Compound; Symmetry; Case; Functional; Remark; Displacement of Zr from the lattice site in charge state +2 [Å]
rutile titanium dioxide; P4₂/mnm; Zr dopant on a Ti site (ZrTi); hybrid DFT (HSE06); this charge state isn't settled; 0.11